With LDA, we obtain for SbNbAs2Cl2 (space group P3m1) a near-Fermi-level density of states (DOS, window half-width ≈ 0.2 eV) of 0.702 states/eV per atom.

With revPBE, we obtain for CuNi<sub>5</sub>Sb<sub>2</sub> (space group Amm2) a near-Fermi-level density of states (DOS, window half-width ≈ 0.2 eV) of 0.913 states/eV per atom.

With GGA-PBE, we obtain for Sn<sub>2</sub>AgSb<sub>2</sub> (space group P-3m1) (at a pressure of 2 GPa) a near-Fermi-level density of states (DOS, window half-width ≈ 0.2 eV) of 0.520 states/eV per atom.

Calculations on AlCo<sub>2</sub>Nb (space group P4/mmm) with GGA-PBEsol yield a near-Fermi-level density of states (DOS, window half-width ≈ 0.2 eV) of 0.756 states/eV per atom and an average band velocity magnitude at E<sub>F</sub> of 3.723 10⁵ m/s.

With r²SCAN, we obtain for IrSrBaO<sub>4</sub> (space group I4mm) (+2.4% (001) biaxial strain) a near-Fermi-level density of states (DOS, window half-width ≈ 0.2 eV) of 0.584 states/eV per atom, an E(ε) − E(0) of 15.26 meV atom⁻¹ and an avg. in-plane stress (+ = tension) of 6.683 GPa.

With LDA, we obtain for Co<sub>3</sub>Fe (space group Cmmm) (+1.2% (001) biaxial strain) a near-Fermi-level density of states (DOS, window half-width ≈ 0.2 eV) of 1.784 states/eV per atom, an average band velocity magnitude at E<sub>F</sub> of 2.111 10⁵ m/s, a spin polarization near the Fermi level of 10.57 %, a largest on-site spin moment of 1.784 μ_B, an E(ε) − E(0) of 3.230 meV atom⁻¹ and an avg. in-plane stress (+ = tension) of 4.464 GPa.

Calculations on GaAgOS (space group Pmm2) (-2.4% (010) biaxial strain) with r2SCAN+D3(BJ) yield a near-Fermi-level density of states (DOS, window half-width ≈ 0.2 eV) of 0.079 states/eV per atom.

With LDA, we obtain for NbTiN<sub>2</sub> (space group P4/mmm) (under uniaxial strain of +0.5% in the [001] direction) a near-Fermi-level density of states (DOS, window half-width ≈ 0.2 eV) of 0.425 states/eV per atom, an average band velocity magnitude at E<sub>F</sub> of 8.477 10⁵ m/s, an E(ε) − E(0) of 0.470 meV atom⁻¹ and a uniaxial stress (tension positive) of 3.544 GPa.